| crystal | space group | system | functional | density of states N(E) averaged over approximately E_F ± 0.4 eV [states/eV per atom] | ΔE vs. the undeformed cell [meV per atom] | average in-plane stress (tensile positive) [GPa] |
|---|---|---|---|---|---|---|
| CrMgRu2Zn | Pmmn, No. 59 | +2.25% biaxial strain in the (100) plane | r2SCAN | 0.698 | 8.855 | 4.353 |